Task: estimate the EAM (force field) result for FeMo in Pm-3m, #221.
Answer: energy of mixing from Mo and Fe in the Im-3m structure -109.8 meV/atom